DFT results

When NpSi in No. 11 (+1.5% (100) biaxial strain) is calculated with MS-B86bl, the density of states within about 0.4 eV of the Fermi level is 2.179 states/eV per atom and the largest spin moment on one atom is 3.596 μB.

When CrVNbN3 in I4mm is calculated with DFT (r2SCAN) (remark: doubtful), the formation energy is -1.03 eV/atom.

When Mg$_2$PbF$_6$ in No. 162 is calculated with DFT (PBEsol) (remark: doubtful), the hole mass (harmonic mean over directions) is 1.204 m_e.

When SnZnSe$_2$ in No. 122 is calculated with DFT (PBEsol) (remark: doubtful: the cell is unstable against strain in DFT), the elastic constant C11 is 107.3 GPa, the elastic constant C12 is 68.03 GPa, the elastic constant C13 is 33.19 GPa, the elastic constant C33 is 27.25 GPa and the elastic constant C44 is 7.83 GPa.

When SbPS in No. 129 is calculated with r²SCAN+D3(BJ), the density is 5.231 g/cm³, the mean distance to the nearest neighbour is 2.714 Å, the lattice constant a is 3.710 Å, the lattice constant c is 8.524 Å and the mean distance from the S site to its 4 nearest neighbours is 2.760 Å.

When Lu$_3$AlO$_6$ in No. 146 (at a pressure of 9 GPa) is calculated with B3LYP, the calculated smallest direct gap is 6.603 eV.

When CrTa$_4$VB$_6$ in No. 10 is calculated with MACE-MPA-0 (machine-learned potential), the lowest optical phonon at the zone centre (negative if imaginary) is 129.6 cm⁻¹.

We ran DFT (r2SCAN) on V$_3$NbAl$_2$N$_2$ in No. 156 and found that its density is 5.600 g/cm³, its mean distance to the nearest neighbour is 2.205 Å, its lattice constant a is 2.886 Å, its lattice constant c is 13.48 Å and its mean distance from the V site to its 3 nearest neighbours is 2.007 Å.

We ran hybrid DFT (HSE06) on Al2Ga2BP5 in R3m (R3m order with 14% unlike pairs) and found that its formation energy is -0.42 eV/atom.

We ran PBEsol+U on La$_3$O in No. 182 (with the lattice vectors of Y$_3$O) and found that its density of states within about 0.2 eV of the Fermi level is 1.123 states/eV per atom.

When TiNbSi$_4$ in No. 12 (+3% biaxial strain parallel to (001), zero out-of-plane strain) is calculated with MGGAC, the density of states within about 0.4 eV of the Fermi level is 0.407 states/eV per atom.

We ran MACE-MPA-0 (machine-learned potential) on EuCu$_2$Si$_2$ in No. 139 (at a pressure of 16 GPa) and found that its volume is 14.9 Å³/atom.

When Nb$_4$B$_2$SnSe in No. 187 is calculated with MACE-MPA-0 (machine-learned potential) (remark: without LO-TO splitting), the highest zone-center phonon is 443 cm-1.

When Mg$_2$Sc$_6$O in No. 225 (-2.4% (001) biaxial strain) is calculated with DFT (r2SCAN), the density is 3.031 g/cm³, the mean distance to the nearest neighbour is 2.420 Å, the shortest distance from Mg to its first shell of neighbours is 3.140 Å, the longest distance from Mg to its first shell of neighbours is 3.214 Å and the strain normal to the (001) plane is 2.190 %.

When LaYTa$_2$O$_8$ in No. 82 is calculated with MACE-MPA-0 (machine-learned potential), the elastic constant C11 is 210.9 GPa, the elastic constant C12 is 119.8 GPa, the elastic constant C13 is 75.44 GPa, the elastic constant C33 is 172.6 GPa and the elastic constant C44 is 30.00 GPa.

We ran HSE06+D3 on C$_7$H$_5$NO$_5$ in No. 2 (-0.8% (100) biaxial strain) (remark: doubtful) and found that its hole mass (harmonic mean over directions) is 3.556 m_e.

We ran DFT (r2SCAN) on Li$_2$ZnSiO$_4$ in No. 12 and found that its density is 4.270 g/cm³, its mean distance to the nearest neighbour is 1.881 Å, its lattice constant a is 9.549 Å, its lattice constant b is 2.787 Å, its lattice constant c is 5.093 Å and its β of the conventional cell is 100.6 °.

We ran rev-vdW-DF2 on TlOI in Pmmn and found that its volume is 26.3 Å³/atom.

We ran DFT-LDA on Al$_7$N$_2$P$_2$As$_3$ in No. 8 and found that its calculated band gap is 0.88 eV.

When RbMnBi in P4/nmm is calculated with rev-vdW-DF2+SOC, the magnetic moment is 0.00 μB/atom.

When ordered In$_{0.875}$Ga$_{0.125}$Sb in No. 115 (uniaxial ε_[110] = +1.6%, ε$_⊥$ = 0) is calculated with DFT-LDA, the energy relative to the unstrained cell is 1.701 meV/atom and the uniaxial stress, positive in tension is 1.044 GPa.

When MgLa$_2$NiIn in No. 123 is calculated with DFT (r2SCAN), the density of states within about 0.2 eV of the Fermi level is 0.777 states/eV per atom.

We ran M06 on ordered Cs$_2$AuAs$_{0.5}$P$_{0.5}$ in No. 38 (uniaxial ε_[100] = -2.4%, ε$_⊥$ = 0) and found that its calculated smallest direct gap is 2.134 eV.

When ordered SrSi$_{0.25}$Ge$_{0.75}$ in No. 8 is calculated with DFT (PBEsol), the bulk modulus is 44 GPa.

We ran MACE-MPA-0 (machine-learned potential) on Cs$_2$RbCrF$_6$ in No. 225 and found that its bulk modulus is 31 GPa.

We ran DFT (PBEsol) on Zr$_2$MnCu in No. 71 (+3% (001) biaxial strain) and found that its volume is 16.6 Å³/atom.

When PtAsS in P213 is calculated with BEEF-vdW, the density of states within about 0.4 eV of the Fermi level is 0.471 states/eV per atom.

When VAu5As in P4/mmm is calculated with PET-OMat-S (machine-learned potential) (remark: not the ground state), the elastic constant C44 is 25.76 GPa, the Poisson's ratio (Hill average) is 0.407, the longitudinal speed of sound in a polycrystal is 3.139 km/s, the transverse speed of sound in a polycrystal is 1.245 km/s and the elastic Debye temperature is 157.8 K.

We ran B1WC on LaAlPAs in No. 8 and found that its onset of strong absorption (10 per μm) is 2.105 eV, its reflectance at 589 nm is 36.03 %, its refractive index at 589 nm is 3.944, its extinction coefficient at 589 nm is 0.466, its refractive index at 193 nm is 1.620 and its extinction coefficient at 193 nm is 2.229.

When C6H9N3S2 in P21 (+2.4% biaxial strain in the (001) plane, other dimensions held) is calculated with r²SCAN+D3(BJ)-ATM, the calculated smallest direct gap is 2.282 eV.

We ran DFT (PBEsol) on Co$_2$PtNi$_2$Al$_5$ in No. 107 and found that its volume is 12.1 Å³/atom.

We ran PET-OMAD-S (machine-learned potential) on Sc$_2$SnN$_3$ in No. 164 and found that its formation energy is -1.18 eV/atom.